First-principles data

[r2SCAN ΔSCF] monoclinic ZrO2 in P21/c, Y on Zr's site next to Y on Zr's site, charge 0, atom: O with 1 O at 1.49 Å, 2 Zr at 2.24 to 2.26 Å and 1 Y at 2.34 Å, 2.3 Å from the defect (remark: such values missed their lab check): O 1s XPS chemical shift vs. the equivalent site in the defect-free crystal = 2.81 eV, O 1s core-level shift with respect to the site-averaged pristine bulk value = 2.58 eV, initial-state O 1s binding-energy shift with respect to the corresponding site in the pristine crystal = 2.62 eV, ΔEB(O 1s) due to final-state effects (vs. the same site in the pristine host) = 0.19 eV
[r2SCAN ΔSCF on HSE06 geometries] a-HfO2-coated a-Al2O3, O atom (bonded to 3 Al at 1.77 to 1.83 Å; 2.4 Å from the defect's centre; 3.8 Å into the amorphous Al2O3 from the interface) at an O vacancy (charge +2; 3.1 Å into the amorphous Al2O3 from the interface) in a stack (remark: atoms' shifts narrowly missed their lab check; one small model of the interface; atoms move off their sites; the defect has rebonded away from its first site): O 1s CLS vs. the same atom with the defect absent = 1.15 eV
[PBEsol ΔSCF on r2SCAN+rVV10 geometries] clean CoSi2(111) surface with Si–Co–Si trilayer termination, O atom (bonded to C and Ti, and to Si of the surface; one of 3 alike) of intact adsorbed Ti(OMe)4, coverage = 0.91/nm2 (remark: not checked against measurements): core-level O 1s binding-energy shift (relative to O bonded to C and Ti in gaseous Ti(OMe)4, after adding the adsorbate-free surface's work function) = 1.12 eV
[r2SCAN ΔSCF] amorphous indium gallium zinc oxide with an atomic ratio of In:Ga:Zn = 3:1:2, O atom (neighbours Ga at 1.88 Å (which has 4 O), In at 2.08 Å (5 O), Zn at 2.16 Å (4 O), In at 2.28 Å (6 O); 2.06 Å from the defect) at an O vacancy (charge +2; the missing O was bonded to 1 In, 1 Ga and 1 Zn; nearest metals Zn at 1.8 Å, Ga at 2.0 Å, In at 2.6 Å, In at 3.3 Å and In at 3.4 Å) (remark: not checked against measurements; a learned potential made the glass; the structure isn't a minimum in HSE06; without the cell's charged background, about 0.2 eV higher per unit of positive charge): O 1s BE shift vs. mean O BE of the defect-free film = 0.54 eV
[PBEsol ΔSCF on r2SCAN+rVV10 geometries] bare zinc-blende ZnS(110), O atom (bonded to H and C, and to Zn of the surface; donating an H bond to S) of intact adsorbed MeOH, coverage = 0.82/nm2 (remark: not checked against measurements): O 1s BE shift from O bonded to H and C in methanol vapor = -0.36 eV
[PBEsol ΔSCF on r2SCAN geometries] m-hafnium dioxide, complex of hafnium-site yttrium and an oxygen vacancy, charge -1, on the O site with 3 Hf at 2.04 to 2.14 Å, atom: O with 2 Hf at 1.99 to 2.09 Å and 1 Y at 2.16 Å, 2.2 Å from the defect (remark: such values missed their lab check): O 1s XPS chemical shift vs. the equivalent site in the defect-free crystal = -0.57 eV, O 1s core-level shift with respect to the site-averaged pristine bulk value = -0.81 eV
[PBEsol ΔSCF on r2SCAN geometries] magnesia (MgO), complex of oxygen-site fluorine and magnesium-site gallium, charge 0, atom: O with 1 Ga at 2.10 Å and 5 Mg at 2.11 to 2.14 Å, 2.1 Å from the defect (remark: such values missed their lab check): O 1s core-level shift (CLS) referenced to the ideal bulk crystal = -0.03 eV
[LAK ΔSCF on r2SCAN geometries] o-Hf0.5Zr0.5O2 layer with TiN(111) contacts on both sides and a surplus of 5.6 O atoms per nm², O atom (bonded to 2 Hf at 2.11 to 2.33 Å, 1 Zr at 2.21 Å and 1 La at 2.36 Å; bonded to the added La; 4.1 Å into the orthorhombic Hf0.5Zr0.5O2 from the electrode's outer plane that the polarization points away from) at La on Zr's site (2.9 Å into the orthorhombic Hf0.5Zr0.5O2 from the electrode's outer plane that the polarization points away from) in a stack (remark: atoms' shifts narrowly missed their lab check; one small model of the interface; the oxide has a head-to-head domain wall; the shift's zero is unsure by a few tenths of an eV): O 1s CLS referenced to the mean line 3 to 5.5 Å from the electrode in the orthorhombic Hf0.5Zr0.5O2 without the defect = -0.44 eV
[HSE06 ΔSCF] Al2O3 layer on the (0001) surface of Al0.25Ga0.75N, O atom (bonded to 2 Al at 1.70 to 1.72 Å with an angle of 119°; 2.4 Å from the defect's centre; 5.2 Å into the amorphous Al2O3 from the interface at the Ga face (0001) of Al0.25Ga0.75N) at interstitial H (charge -1; 3.4 Å into the amorphous Al2O3 from the interface at the Ga face (0001) of Al0.25Ga0.75N) in a stack (remark: atoms' shifts narrowly missed their lab check; one small model of the interface; the glass has partly ordered): O 1s XPS peak shift toward higher binding energy from the average position inside the amorphous Al2O3 before the defect is introduced = -1.71 eV
[r2SCAN ΔSCF] indium zinc oxide (amorphous, 5 In per 1 Zn), O atom (of a hydroxyl; neighbours In at 2.12 Å (which has 5 O), In at 2.21 Å (6 O); H at 0.993 Å; 0.99 Å from the defect) at interstitial H (charge +1; as a hydroxyl; nearest metals In at 2.6 Å, In at 2.7 Å, In at 2.8 Å, In at 2.9 Å and In at 3.1 Å) (remark: a learned potential made the glass; without the cell's charged background, about 0.2 eV higher per unit of positive charge): O 1s BE shift vs. mean O BE of the defect-free film = 1.23 eV
[r2SCAN ΔSCF] α-quartz SiO2 in P3221, Hf on Si's site next to interstitial Li, charge +1, atom: O with 1 Si at 1.63 Å, 1 Hf at 1.97 Å and 1 Li at 1.98 Å, 2.0 Å from the defect (remark: such values missed their lab check): O 1s core-level shift (CLS) referenced to the ideal bulk crystal = 0.56 eV, O 1s initial-state CLS vs. defect-free bulk = 1.10 eV, final-state term of the O 1s CLS (referenced to the defect-free bulk) = -0.54 eV
[LAK ΔSCF on r2SCAN geometries] amorphous In-Zn oxide (In:Zn = 1:3), O atom (neighbours Zn at 1.96 Å (which has 4 O), Zn at 2.02 Å (3 O), Zn at 2.09 Å (4 O), In at 2.23 Å (6 O); 2.58 Å from the defect) at interstitial H (charge -1; as H on metal; nearest metals Zn at 1.6 Å, Zn at 1.7 Å, Zn at 2.7 Å, In at 2.9 Å and Zn at 3.2 Å) (remark: not checked against measurements; a learned potential made the glass; usually not the lowest form at this charge; includes a lasting rearrangement of the glass; without the cell's charged background, about 0.2 eV higher per unit of positive charge): O 1s BE shift vs. mean O BE of the defect-free film = -0.34 eV
[HSE06 ΔSCF on r2SCAN geometries] indium gallium oxide (amorphous, 1 In per 1 Ga), O atom (of those within 4 Å) whose 1s level changes most at an O vacancy holding one H (charge -1; with two electrons trapped on metals) (remark: not checked against measurements; a learned potential made the glass; without the cell's charged background, about 0.2 eV higher per unit of positive charge; some sites may ionize in a larger cell; some sites aren't minima in HSE06; some sites include a lasting rearrangement of the glass; most sites are probably less stable than at charge +1): ΔBE(O 1s) vs. the defect-free film's O mean, avg. of the 8 sites bonded to 1 In + 2 Ga = -0.40 eV
[r2SCAN ΔSCF] amorphous InGaZnO4 generated with a cooling rate of 3 K/ps, O atom (of those within 4 Å) whose 1s level changes most at an O vacancy holding one H (charge +1) (remark: not checked against measurements; a learned potential made the glass; without the cell's charged background, about 0.2 eV higher per unit of positive charge; some sites include a lasting rearrangement of the glass): O 1s core-level shift (CLS) averaged over 24 sites and referenced to the mean O binding energy in the defect-free film = -0.04 eV, O 1s core-level binding energy shift relative to the O average in the defect-free film (minimum over 24 sites) = -1.18 eV, highest of 24 site-resolved oxygen 1s binding-energy shifts, with the oxygen mean in the defect-free film taken as zero = 0.89 eV, ΔBE(O 1s) vs. the defect-free film's O mean, avg. of the 4 sites bonded to 1 In + 2 Ga = 0.35 eV, average O 1s binding energy shift of the 3 O atoms coordinated by 1 In, 1 Ga and 1 Zn, with respect to the O average in the defect-free film = -0.27 eV
[HSE06 ΔSCF on r2SCAN geometries] monoclinic gallia, complex of gallium-site indium and a native oxygen interstitial, charge -2, on the O site with 3 Ga at 1.84 to 1.94 Å and the Ga site with 6 O at 1.94 to 2.07 Å, atom: O with 2 Ga at 1.93 to 1.95 Å, 1 In at 2.16 Å and 2 O at 2.40 to 2.46 Å, part of the defect (remark: such values missed their lab check): O 1s core-level shift with respect to the site-averaged pristine bulk value = -2.44 eV
[r2SCAN ΔSCF] amorphous indium gallium zinc oxide with an atomic ratio of In:Ga:Zn = 4:2:3, O atom (neighbours Zn at 1.90 Å (which has 4 O), Zn at 1.95 Å (4 O), In at 2.20 Å (5 O), In at 2.32 Å (6 O); 2.52 Å from the defect) at an O vacancy with one H 3.4 Å away (charge -1; as H on metal; the missing O was bonded to 1 In, 1 Ga and 2 Zn; the metals nearest to the vacant site are In at 1.4 Å, In at 2.1 Å, In at 2.1 Å, Zn at 3.0 Å and Ga at 3.4 Å) (remark: not checked against measurements; a learned potential made the glass; metals trap two of the electrons, and in HSE06 such forms are almost never as stable as charge +1; without the cell's charged background, about 0.2 eV higher per unit of positive charge): O 1s BE shift vs. mean O BE of the defect-free film = -0.63 eV